[HSE06 on r²SCAN geometries] amorphous InGaZnO4 with a low mass density of 5.53 g cm⁻³, O atom (bonded to 1 Ga and 3 Zn at 1.92 to 2.08 Å), defect-free, quenched sample 6 (remark: such values missed their lab check; a learned potential made the glass): C_Q(¹⁷O) = -1.87 MHz